{"compound": "YScAsSe", "space_group": "R3m", "method": "rVV10", "density of states N(E) averaged over approximately E_F ± 0.4 eV [states/eV per atom]": 0.476}
{"compound": "K2Cd2SSe2", "space_group": "C2/m", "method": "r²SCAN", "E_f [eV per atom]": -1.06}
{"compound": "Ta3NbRu4", "space_group": "P4/mmm", "system": "Ni substituting for Ru (site 1 of 4), 6.25% Ni", "method": "r²SCAN", "cell parameter a [Å]": 3.045, "unit cell dimension c [Å]": 27.16, "mean dopant–neighbour distance over the 13 closest atoms [Å]": 2.843, "relative change in volume per atom [%]": -0.548}
{"compound": "intermetallic Sc6RuCo", "space_group": "I4/mmm", "system": "(100) surface, 11.1-Å-thick slab", "method": "r²SCAN", "remark": "doubtful", "work function φ [eV]": 3.47}